Calculated properties

At the DFT-PBEsol level, MnFeCoNi (I4̄m2) shows a second-order elastic constant C12 of 181.9 GPa, a second-order elastic constant C13 of 189.2 GPa, a second-order elastic constant C33 of 395.6 GPa, a second-order elastic constant C44 of 181.8 GPa, a largest on-site spin moment of 1.881 Bohr magnetons and a MAE (positive for easy axis) of 0.029 meV atom⁻¹.
At the HISS level, Zr3MoC4 (I4/mmm) shows an electronic density of states near the Fermi level (within about 0.2 eV) of 0.270 states/eV per atom.
At the r2SCAN+rVV10 level, CsRbBr₂Cl₄ (R3̄m) shows a volume of 30.6 Å^3/atom.
At the DFT-PBEsol level, Sc₉Al₃N₂ (P3̄m1) (at 16 GPa) shows a volume of 15.7 Å^3/atom.
According to BEEF-vdW, TaTi₂S₂Se₄ (Cm) (-0.5% biaxial strain in the (001) plane) has an electronic density of states near the Fermi level (within about 0.2 eV) of 0.449 states/eV per atom.
At the LAK level, Ru₂PtAl₄ (R3̄m) shows an electronic density of states near the Fermi level (within about 0.2 eV) of 0.424 states/eV per atom.
According to DFT-HSE06, Al₂BiSbO₈ (Immm) has a theoretical electronic band gap of 2.08 eV.
At the SOGGA11 level, Ba₂Pt₂Au₂BiAsSb₂ (Pm) shows a formation enthalpy of -0.73 eV/atom.
According to DFT (LDA), VAsSiO (Pmma) (remark: doubtful: it includes the strain energy of another functional's geometry) has a formation enthalpy of -0.86 eV/atom.
According to DFT-PBEsol, Fe5Pt2PdNi2 (P4/mmm) (-1.2% biaxial strain in the (100) plane) has a cell length c of 17.78 angstrom, a ρ of 12.18 g/cm3, a mean nearest-neighbour distance of 2.515 angstrom, a distance from iron to the closest atom in its first coordination shell of 2.461 angstrom, a distance from iron to the furthest atom in its first coordination sphere of 2.643 angstrom and a (100) out-of-plane strain of 0.819 %.
At the AM05 level, L12 TiPt₃ (Pm3̄m) (remark: doubtful) shows an electronic density of states near the Fermi level (within about 0.2 eV) of 0.433 states/eV per atom and a ⟨vF⟩ of 2.437 10⁵ m/s.
According to DFT-PBEsol, Pb2SnHgS4 (P2/m) has an electronic density of states near the Fermi level (within about 0.2 eV) of 0.120 states/eV per atom.
At the DFT-r2SCAN level, Rb₂CuNiCl₆ (P3̄m1) (+2% biaxial strain in the (0001) plane, other dimensions held) shows a mean nearest-neighbour distance of 2.641 angstrom, a distance from chlorine to the closest atom in its first coordination shell of 2.410 angstrom and a distance from chlorine to the furthest atom in its first coordination sphere of 2.432 angstrom.
According to DFT-HSE06, YCuGeS₃ (P2₁/m) has a formation enthalpy of -1.11 eV/atom.
According to DFT-PBEsol, SrSbO₃ (C2/m) (on the lattice of SrBiO3) has a median of the optical transition energies of 4.680 eV.
At the optPBE-vdW level, FePb (P6/mmm) (spins parallel) shows a magnetic moment of 1.18 Bohr magnetons per atom.
At the DFT (LDA) level, C4O2Se4 (P21/c) (at 1.5 GPa) shows a volume of 16.1 Å^3/atom.
At the DFT-HSE06 level, Rh₆PdCu (C2/m) shows a volume of 13.5 Å^3/atom.
At the PBEsol+D3(BJ) level, beta-acetonitrile (methyl cyanide) (Cmc2₁) shows an electron effective mass of 1.10 mₑ.
At the HSE03 level, Ni₂AgAl₃ (P3m1) shows a theoretical electronic band gap of 0.00 eV.
At the DFT-HSE06 level, Rh₃Zn₂As (P3̄m1) (on the lattice of Rh3Zn2Sb) shows a theoretical electronic band gap of 0.00 eV.
According to DFT-r2SCAN, GeSi6C (Amm2) has a distance from germanium to the furthest atom in its first coordination sphere of 2.368 angstrom.
According to rVV10, C₁₄H₄Te₁₂ (P1̄) (remark: doubtful: the gap is so narrow that the bands may be crossed or inverted) has a theoretical electronic band gap of 0.14 eV.
At the DFT-PBEsol level, RuCo₃Ni₂ (Amm2) shows a softest optical mode frequency at q = 0 (negative if unstable) of 130.1 cm⁻¹.
According to DFT-r2SCAN, Mg₂Hg₃Te₅ (I4̄m2) (+1.6% biaxial strain in the (001) plane) has a volume of 35.1 Å^3/atom.
According to AM05, HfSe (Cmcm) (remark: doubtful: it includes the strain energy of another functional's geometry) has a formation enthalpy of -1.17 eV/atom.
At the CAM-B3LYP level, Cd₅Zn₃S₇Te (Cm) shows a theoretical electronic band gap of 4.62 eV.
At the WC level, HfV (Pm3̄m) (spins tetrahedral) shows a theoretical electronic band gap of 0.00 eV.
At the DFT (LDA) level, V₆NO (R3̄) shows an electronic density of states near the Fermi level (within about 0.2 eV) of 0.879 states/eV per atom.
According to mBJ, Ba4Ga6O12S (I-43m) has a median of the optical transition energies of 11.27 eV.
At the DFT-r2SCAN level, sodium hexafluorotantalate (NaTaF₆) (P4₂/mcm) (remark: without LO-TO splitting) shows a highest Γ-point phonon frequency of 692 cm⁻¹.
According to r2SCAN+D3(BJ), P4SeO7 (P-1) (at 8 GPa) has a theoretical electronic band gap of 3.31 eV.